Calculations on a free-standing (111) film of 5 cation layers cut from polar orthorhombic (Pca21) Hf0.5Zr0.5O2 (polar axis c, Hf and Zr in alternate planes, at +1.5% biaxial strain, with 1 × (OH⁻ added on the positive face and H⁺ added on the negative face) per 47 Å² cell) with r²SCAN+rVV10 (remark: not checked against measurements) yield an average cation–OH bond length for 2-fold coordinated OH on the negative polar surface of 2.21 Å and an average Bader charge of OH coordinated to 2 cations on the negatively polarized surface of -0.71 e.
Calculations on a vacuum-separated HfO2 (100) slab containing 6 cation layers and constructed from the monoclinic structure (space group P21/c) (each surface carrying 1 added HF per 27 Å²) with r²SCAN+rVV10 (remark: not checked against measurements) yield a ⟨d_M–OH⟩ for surface μ_2-OH of 2.10 Å and a mean Bader charge of surface μ_2-OH of -0.63 e.